Calculated properties

Compound  System  Method  Remark  Result
monoclinic (P21/c) Hf0.5Zr0.5O2 with Y on 6.25% of the cation sites and compensating vacancies on 1.56% of the O sites  clamped to the polar phase's (001) plane at -3% biaxial strain, in its own lowest orientation, one quasi-random Hf15Zr15Y2O63 cell  r²SCAN+rVV10  -  ECN of Y 6.7; mean bond distance of Y to its bonded neighbours 2.234 angstrom; ECN of Hf 6.5; mean bond distance of Hf to its bonded neighbours 2.096 angstrom; ECN of Zr 6.5; mean bond distance of Zr to its bonded neighbours 2.109 angstrom
tetragonal (P42/nmc) ZrO2 with Y on 12.5% of the cation sites and compensating vacancies on 3.12% of the O sites  clamped to the polar phase's (001) plane at +2% biaxial strain, in its own lowest orientation, one quasi-random Zr28Y4O62 cell  r²SCAN+rVV10  the tetragonal cell is distorted, and is tetragonal only on average  ECN of Y 6.9; mean bond distance of Y to its bonded neighbours 2.329 angstrom; ECN of Zr 6.3; mean bond distance of Zr to its bonded neighbours 2.146 angstrom; ECN of O 3.3; mean bond distance of O to its bonded neighbours 2.163 angstrom